DFT results

With optB88-vdW//rev-vdW-DF2, we obtain for the decomposition of adsorbed Ti(N(CH₃)₂)Cl₂ to adsorbed TiCl₂ and N(CH₃)₂ species on the Si/Ti-terminated (0001) surface of Ti₅Si₃ (remark: this method puts whole depositions too far uphill; the program warned about an electronic state) a ΔE_rxn (species adsorbed separately) of 0.09 eV.
With rev-vdW-DF2, we obtain for SiH₄* + I* → SiH₃* + HI* on Si-terminated TaSi₂(101̄2) with an I precoverage of 6.5 per nm² (slab cell with a surface area of 1.53 nm²) (remark: not checked against measurements; the surface itself rearranges; an adsorbed state may be short-lived; the layer rearranges into a higher form than its reference, and a lower one may exist; the search may have missed a lower arrangement of the layer) a ΔE_rxn (species adsorbed separately) of 0.69 eV.
With r2SCAN on r2SCAN+rVV10 geometries, we obtain for the reaction In-O + CH3OH → In-OCH3 + H-O of one molecule with one In-O bond in amorphous In₂O₃ network (a single bond of length 2.24 Å selected for low TS energy, target In bound to 5 O, departing O bound to 4 In at 97°, 101° and 135° from the bond) (remark: the same calculation in r2SCAN+rVV10 missed its lab check on reaction energies; a learned potential made the glass; other bonds change too; the search is unsure in glasses with a metal; the molecule falls apart with no barrier) a reaction energy relative to the gas-phase molecule and the pristine glass (negative = exothermic) of 2.19 eV.
With RPBE//rev-vdW-DF2, we obtain for the ring-opening step cyclo[CCCHCCH(O)CH]* -> CHCCCHCCHO* on the Ir(100) surface (remark: not checked against measurements) a ΔE_rxn (species adsorbed separately) of -1.66 eV.
Calculations on BF* + * → B* + F* on Rh(100), with * a surface site with r2SCAN+rVV10//rev-vdW-DF2 (remark: not checked against measurements) yield a ΔE_rxn (species adsorbed separately) of 0.78 eV.
Calculations on the reaction cyclo[CCCCHCH]* → CCHCHCC* on Al-terminated D023-ZrAl3(110) with RPBE//rev-vdW-DF2 (remark: not checked against measurements) yield a ΔE_rxn (species adsorbed separately) of 0.30 eV.
Calculations on the reaction Al(hfac)* → Al* + hfac* on Al/Cu-terminated η2-CuAl(001) (axes b < c < a) (hfac: hexafluoroacetylacetonate) with RPBE//rev-vdW-DF2 (remark: this method puts whole depositions too far uphill) yield a ΔE_rxn (species adsorbed separately) of 0.17 eV.
Calculations on the reaction Si₃H₈* → SiH₃SiH₂* + SiH₃* on the Ni/Si termination of NiSi(111) precovered by CH₂CHCH₂ at 1.7 per nm² (slab cell with a surface area of 1.16 nm²) with r2SCAN+rVV10//rev-vdW-DF2 (remark: not checked against measurements) yield a ΔE_rxn (species adsorbed separately) of -1.65 eV.